First-principles data

Within PET-OMat-S (machine-learned potential), the AuPd2RhMg4 (11-20) surface [R-3m] (11.1 Å thick layer) is found to have a surface energy of 1.04 J/m².
the AlYN2 (010) surface [Pna2_1] (7.0 Å thick layer) was studied in PET-OMat-S (machine-learned potential), where its surface energy equals 1.36 J/m².
The (110) surface of RhPd8 [I4/mmm] (17.4 Å film) was studied in vdW-DF2 (remark: doubtful: it includes the strain energy of another functional's geometry), where its surface energy equals 1.08 J/m².
the CrNb4N5 (110) surface [I4/m] (9.7 Å thick layer) was studied in r2SCAN+rVV10 (remark: doubtful: it includes the strain energy of another functional's geometry), where its surface energy equals 2.43 J/m².
The (10-11) surface of La2CuAl6Si4 [R-3m] (7.2 Å film) was studied in HSEsol (remark: doubtful: it includes the strain energy of another functional's geometry), where its surface energy equals 1.26 J/m².
Within HSE06 hybrid DFT, the AgSrBa2 (010) surface [Pnma] (16.6 Å thick layer) (remark: doubtful: it includes the strain energy of another functional's geometry) is found to have a surface energy of 0.35 J/m².
Within r2SCAN+D3(BJ), the Zn3CuSr (100) surface [Cmcm] (9.0 Å thick layer) is found to have a surface energy of 1.08 J/m².
Within r2SCAN meta-GGA, the rock-salt gallium telluride (001) surface [Fm-3m] (14.5 Å thick layer) (remark: doubtful) is found to have a surface energy of 0.26 J/m².